DFT results

## Bi₄Sr₄RbK₃ (#107)
PBEsol+D3(BJ) results
remark: doubtful: it includes the strain energy of another functional's geometry
mixing enthalpy with respect to P4/nmm RbSrBi and P4/nmm KSrBi: 0.681 meV/atom